Computed values

Compound; Space group; Functional; Remark; Result
K₅Ni₆O₁₂; P1, No. 1; r2SCAN+U; the magnetic order is undecided; "largest atomic moment 0.93 μB; magnetisation 0.03 T; lead of parallel spins over the best other order -17 meV per magnetic atom"
Mg4RhPd; P4/mmm; r2SCAN; -; net moment 0.0 μB/atom